DFT results

Task: estimate the DFT-LDA result for BaPdAlSi2 (space group No. 119) (on the lattice of CaPdAlSi2).
Answer: calculated bandgap 0.0 eV